Computed values

1. a-InGaZnO4 (low density, 5.24 g/cc), Ga atom (with a share of the trapped electrons; neighbours O at 1.85, 1.92 and 1.93 Å; nearest metal Ga at 2.42 Å; 3.63 Å from the defect) at interstitial H (charge -1; as a hydroxyl; nearest metals Zn at 2.5 Å, Ga at 2.7 Å, In at 2.9 Å, Ga at 3.3 Å and Ga at 3.6 Å): LAK ΔSCF on r2SCAN geometries (remark: not checked against measurements; a learned potential made the glass; metals trap two of the electrons, and in HSE06 such forms are almost never as stable as charge +1; includes a lasting rearrangement of the glass; without the cell's charged background, about 0.2 eV higher per unit of positive charge) core-level Ga 2p binding-energy shift (relative to its element's mean in the defect-free film) -0.22 eV
2. amorphous In-Ga-Zn oxide (In:Ga:Zn = 2:3:1), nearest metal to an H on metal at an O vacancy holding one H (charge +1): r2SCAN ΔSCF (remark: not checked against measurements; a learned potential made the glass; without the cell's charged background, about 0.2 eV higher per unit of positive charge; some sites include a lasting rearrangement of the glass) core-level Ga 2p binding-energy shift (relative to its element's mean in the defect-free film, mean over 6 sites where that is Ga) 0.11 eV, core-level Ga 2p binding-energy shift (relative to its element's mean in the defect-free film, lowest of 6 sites where that is Ga) -0.20 eV, core-level Ga 2p binding-energy shift (relative to its element's mean in the defect-free film, highest of 6 sites where that is Ga) 0.28 eV
3. amorphous In-Ga-Zn oxide (In:Ga:Zn = 2:1:1), metal with a share of the trapped electrons at an O vacancy holding one H (charge -1; with two electrons trapped on metals): r2SCAN ΔSCF (remark: not checked against measurements; a learned potential made the glass; without the cell's charged background, about 0.2 eV higher per unit of positive charge; some sites may ionize in a larger cell; some sites aren't minima in HSE06; some sites include a lasting rearrangement of the glass; most sites are probably less stable than at charge +1) core-level Ga 2p binding-energy shift (relative to its element's mean in the defect-free film, mean over 7 sites where that is Ga) -0.53 eV, core-level Ga 2p binding-energy shift (relative to its element's mean in the defect-free film, lowest of 7 sites where that is Ga) -1.08 eV, core-level Ga 2p binding-energy shift (relative to its element's mean in the defect-free film, highest of 7 sites where that is Ga) 0.02 eV
4. In0.5Ga0.5As/InP(001) with the In0.5Ga0.5As coherently strained to the substrate, Ga atom (bonded to 4 As at 2.49 Å; 8.1 Å into the In0.5Ga0.5As from the interface) in a stack: r2SCAN ΔSCF on HSE06 geometries (remark: atoms' shifts narrowly missed their lab check; one small model of the interface; the alloy is an ordered stand-in) core-level Ga 2p binding-energy shift (relative to the mean line inside the In0.5Ga0.5As) 0.01 eV
5. amorphous indium gallium zinc oxide with an atomic ratio of In:Ga:Zn = 2:1:2, Ga atom (with a share of the trapped electrons; neighbours O at 1.88, 1.90 and 1.96 Å; nearest metal In at 2.73 Å; 1.24 Å from the defect) at an O vacancy (charge 0; the missing O was bonded to 1 In and 2 Ga; nearest metals Ga at 1.2 Å, In at 1.9 Å, Ga at 2.1 Å, Ga at 3.3 Å and Zn at 3.4 Å): LAK ΔSCF on r2SCAN geometries (remark: not checked against measurements; a learned potential made the glass; it may ionize in a larger cell) core-level Ga 2p binding-energy shift (relative to its element's mean in the defect-free film) -0.96 eV
6. amorphous Ga2O3, Ga atom (with a share of the trapped electrons; neighbours O at 1.87, 1.96 and 2.02 Å; nearest metal Ga at 2.63 Å; 1.26 Å from the defect) at an O vacancy (charge 0; the missing O was bonded to 2 Ga; nearest metals Ga at 1.3 Å, Ga at 1.6 Å, Ga at 3.0 Å, Ga at 3.5 Å and Ga at 3.7 Å): HSE06 ΔSCF on r2SCAN geometries (remark: not checked against measurements; a learned potential made the glass; includes a lasting rearrangement of the glass) core-level Ga 2p binding-energy shift (relative to its element's mean in the defect-free film) 0.05 eV
7. a-Ga-Zn-O (cation ratio Ga:Zn = 5:1), Ga atom (with a share of the trapped electrons; neighbours O at 1.88, 1.91 and 2.01 Å; nearest metal Ga at 2.64 Å; 1.57 Å from the defect) at an O vacancy (charge 0; the missing O was bonded to 3 Ga; nearest metals Ga at 1.6 Å, Ga at 1.6 Å, Ga at 2.3 Å, Ga at 3.3 Å and Ga at 3.7 Å): r2SCAN ΔSCF (remark: not checked against measurements; a learned potential made the glass) core-level Ga 2p binding-energy shift (relative to its element's mean in the defect-free film) -0.45 eV
8. zinc blende gallium monoarsenide (F-43m, #216), arsenic–gallium divacancy (Va_{As}–Va_{Ga}), charge -2, atom: Ga with 4 As at 2.41 to 2.48 Å, 3.9 Å from the defect: PBEsol ΔSCF on r2SCAN geometries (remark: such values missed their lab check, which had only other elements; one k-point can split like atoms by about 0.3 eV; less sure, as charge may have moved towards the hole) core-level Ga 2p binding-energy shift (relative to the perfect crystal) -0.65 eV